| Crystal | Space group | Case | Functional | Result |
|---|---|---|---|---|
| Cd2MgS3 | No. 156 | -3% equibiaxial strain in (0001), other strain components zero | r2SCAN | mean distance to the nearest neighbour 2.454 Å; shortest distance from S to its first shell of neighbours 2.406 Å; longest distance from S to its first shell of neighbours 2.501 Å |
| ZnReO3 | R-3 | on the lattice of ZnMnO3 | r2SCAN | mean distance to the nearest neighbour 1.900 Å; mean distance from the Re site to its 6 nearest neighbours 2.009 Å |
| wurtzite InP | - | +4.5% shear, axes [11-20] and [0001] | HSE06 | mean distance to the nearest neighbour 2.545 Å; shortest distance from In to its first shell of neighbours 2.545 Å; longest distance from In to its first shell of neighbours 2.563 Å |
| TlGeSbCl6 | P312 | on the lattice of TlGeSbBr6 | r2SCAN | mean distance to the nearest neighbour 2.789 Å; mean distance from the Cl site to its 2 nearest neighbours 2.722 Å |
| CdAg2GeS2Se2 | No. 42 | at the lattice parameters of Ag2CdSiS2Se2 | HSE06 | mean distance to the nearest neighbour 2.373 Å; mean distance from the Ge site to its 4 nearest neighbours 2.289 Å |
| NbZnF6 | No. 149 | +2.4% equibiaxial strain in (0001), other strain components zero | r2SCAN | mean distance to the nearest neighbour 1.998 Å; shortest distance from Nb to its first shell of neighbours 1.991 Å; longest distance from Nb to its first shell of neighbours 1.991 Å |
| InBiNa2S4 | No. 10 | at the lattice parameters of Na2BiInSe4 | r2SCAN | mean distance to the nearest neighbour 2.841 Å; mean distance from the S site to its 6 nearest neighbours 2.956 Å |
| CdNi4Sc | No. 216 | at the lattice parameters of ScNi4Zn | r2SCAN | mean distance to the nearest neighbour 2.494 Å; mean distance from the Cd site to its 16 nearest neighbours 2.802 Å |
| ZnYCsSe3 | No. 63 | at the lattice parameters of CsYCdSe3 | r2SCAN | mean distance to the nearest neighbour 2.755 Å; mean distance from the Zn site to its 4 nearest neighbours 2.511 Å |
| IrTaGe | No. 189 | at the lattice parameters of TaNiGe | r2SCAN | mean distance to the nearest neighbour 2.458 Å; mean distance from the Ir site to its 12 nearest neighbours 2.709 Å |
| KCsSe | No. 131 | at the lattice parameters of CsKS | HSE06 | mean distance to the nearest neighbour 3.404 Å; mean distance from the Se site to its 8 nearest neighbours 3.404 Å |
| BSi2Sb | No. 122 | at the lattice parameters of BSi2As | r2SCAN | mean distance to the nearest neighbour 2.093 Å; mean distance from the Sb site to its 4 nearest neighbours 2.493 Å |
| SnTe | Pnma | -3% biaxial strain in the (100) plane, other dimensions held | r²SCAN+rVV10 | mean distance to the nearest neighbour 2.951 Å; shortest distance from Te to its first shell of neighbours 2.951 Å; longest distance from Te to its first shell of neighbours 2.971 Å |
| Fe5Co | Cmmm | on the lattice of Fe5Ir | r2SCAN | mean distance to the nearest neighbour 2.502 Å; mean distance from the Co site to its 8 nearest neighbours 2.506 Å |
| Sn5S3Te2 | No. 12 | at the lattice parameters of Pb5S3Te2 | r2SCAN | mean distance to the nearest neighbour 2.845 Å; mean distance from the Sn site to its 6 nearest neighbours 3.109 Å |
| TaCoRh | C2/m | -1.5% biaxial strain in the (001) plane, other dimensions held | r2SCAN | mean distance to the nearest neighbour 2.544 Å; shortest distance from Rh to its first shell of neighbours 2.604 Å; longest distance from Rh to its first shell of neighbours 2.743 Å |
| wurtzite ZnSe | - | +3.6% shear, axes [11-20] and [1-100] | r2SCAN | mean distance to the nearest neighbour 2.444 Å; shortest distance from Se to its first shell of neighbours 2.444 Å; longest distance from Se to its first shell of neighbours 2.463 Å |
| CuTi2Ge | No. 123 | at the lattice parameters of Ti2CuSn | r2SCAN | mean distance to the nearest neighbour 2.808 Å; mean distance from the Ge site to its 12 nearest neighbours 2.854 Å |
| RbMgInCl6 | P312 | on the lattice of RbMgBiCl6 | r2SCAN | mean distance to the nearest neighbour 2.655 Å; mean distance from the In site to its 6 nearest neighbours 2.562 Å |
| TiCo2Si2 | No. 139 | at the lattice parameters of Co2HfSi2 | r2SCAN | mean distance to the nearest neighbour 2.349 Å; mean distance from the Ti site to its 16 nearest neighbours 2.940 Å |
| FeB-type TiSi | No. 62 | +1% equibiaxial strain in (001), other strain components zero | r2SCAN | mean distance to the nearest neighbour 2.488 Å; shortest distance from Ti to its first shell of neighbours 2.571 Å; longest distance from Ti to its first shell of neighbours 2.767 Å |
| Zn2BeHgS2Se2 | No. 3 | +3% shear, axes [001] and [010] | HSE06 | mean distance to the nearest neighbour 2.285 Å; shortest distance from Hg to its first shell of neighbours 2.532 Å; longest distance from Hg to its first shell of neighbours 2.607 Å |
| Co2SrP2 | No. 154 | at the lattice parameters of SrIr2P2 | r2SCAN | mean distance to the nearest neighbour 2.427 Å; mean distance from the Co site to its 4 nearest neighbours 2.319 Å |
| Mg2Be2Se3Te | No. 160 | uniaxially strained by +2% along [1-100], zero transverse strain | r2SCAN | mean distance to the nearest neighbour 2.381 Å; shortest distance from Te to its first shell of neighbours 2.683 Å; longest distance from Te to its first shell of neighbours 2.757 Å |